Calculated properties

Co<sub>2</sub>Rh<sub>3</sub>Ru [No. 12], (001)-plane biaxial strain: +1.2% by DFT-PBEsol (remark: doubtful) → energy relative to the unstrained cell 6.203 meV/atom